Crystal  Space group  Case  Functional  Remark  Surface energy γ relative to the bulk crystal and gas-phase H2 [J m⁻²]
hexagonal-diamond Ge (10-10) surface  -  slab thickness 13.9 Å, H-passivated  SCAN  doubtful: it includes the strain energy of another functional's geometry  0.348
diamond cubic Si (110) surface  Fd-3m  slab thickness 17.4 Å, H-passivated  PBE  -  0.144
SiGe  Ama2  (100) surface, 9.8 Å film, hydrogen-capped  SCAN  doubtful: it includes the strain energy of another functional's geometry  0.232
zinc-blende SiC (110) surface  -  slab thickness 9.2 Å, H-passivated  PBE+D3(BJ)  doubtful: it includes the strain energy of another functional's geometry  0.236